Calculated properties

Compound & Symmetry & Theory & Result \\
\hline
La2Rh4GaGe3 & P-4m2 & r2SCAN & interband ε2 (0.5 eV) 63; interband ε2 (0.75 eV) 56; interband ε2 (1 eV) 41; interband ε2 (1.25 eV) 24; interband ε2 (1.5 eV) 18; interband ε2 (2 eV) 14 \\
PmTbIn2Te4 & P2/m & r2SCAN+rVV10 & interband ε2 (3 eV) 19; interband ε2 (5 eV) 11 \\
TiNi5Si & P4/mmm & r2SCAN & interband ε2 (0.5 eV) 15; interband ε2 (0.75 eV) 20; interband ε2 (1 eV) 30; interband ε2 (1.25 eV) 47; interband ε2 (1.5 eV) 47; interband ε2 (2 eV) 41 \\
Y6Te3Se2S & C2/m & r2SCAN+rVV10 & interband ε2 (0.5 eV) 43; interband ε2 (0.75 eV) 22; interband ε2 (1 eV) 24; interband ε2 (1.25 eV) 17; interband ε2 (1.5 eV) 15; interband ε2 (2 eV) 9.3 \\
La2In3Si2 & C2/m & r2SCAN & interband ε2 (0.5 eV) 57; interband ε2 (0.75 eV) 57; interband ε2 (1 eV) 45; interband ε2 (1.25 eV) 35; interband ε2 (1.5 eV) 32; interband ε2 (2 eV) 21 \\
Ca3Pd2Ag4 & C2/m & r2SCAN & interband ε2 (3 eV) 6.6; interband ε2 (5 eV) 3.7 \\
Li4Hg3Bi & I4/mmm & r2SCAN & interband ε2 (3 eV) 6.9; interband ε2 (5 eV) 3.1 \\
Cu5Al2Si & I4/mmm & r2SCAN & interband ε2 (3 eV) 13; interband ε2 (5 eV) 7.6 \\
Ta7Mo & Cmmm & r2SCAN & interband ε2 (0.5 eV) 81; interband ε2 (0.75 eV) 28; interband ε2 (1 eV) 15; interband ε2 (1.25 eV) 11; interband ε2 (1.5 eV) 10; interband ε2 (2 eV) 12 \\
Ca2Pd3Ga4Sn & P-4m2 & r2SCAN & interband ε2 (0.5 eV) 73; interband ε2 (0.75 eV) 63; interband ε2 (1 eV) 37; interband ε2 (1.25 eV) 22; interband ε2 (1.5 eV) 18; interband ε2 (2 eV) 9.8 \\
ZrRuZn11 & C2/m & r2SCAN & interband ε2 (0.5 eV) 87; interband ε2 (0.75 eV) 63; interband ε2 (1 eV) 45; interband ε2 (1.25 eV) 36; interband ε2 (1.5 eV) 25; interband ε2 (2 eV) 21 \\
Mg3Cu4Ga2 & C2/m & r2SCAN & interband ε2 (0.5 eV) 45; interband ε2 (0.75 eV) 48; interband ε2 (1 eV) 46; interband ε2 (1.25 eV) 44; interband ε2 (1.5 eV) 33; interband ε2 (2 eV) 13 \\
Cu3Au-type TiPt3 & - & r2SCAN & interband ε2 (0.5 eV) 18; interband ε2 (0.75 eV) 33; interband ε2 (1 eV) 39; interband ε2 (1.25 eV) 30; interband ε2 (1.5 eV) 28; interband ε2 (2 eV) 46 \\
Y6AsP2Se3 & C2/m & r2SCAN & interband ε2 (3 eV) 5.4; interband ε2 (5 eV) 8.0 \\
MgHf2Au2 & P4/mbm & r2SCAN & interband ε2 (0.5 eV) 44; interband ε2 (0.75 eV) 39; interband ε2 (1 eV) 45; interband ε2 (1.25 eV) 33; interband ε2 (1.5 eV) 25; interband ε2 (2 eV) 20 \\
La2IrPd3Si4 & P-4m2 & r2SCAN & interband ε2 (3 eV) 8.9; interband ε2 (5 eV) 7.8 \\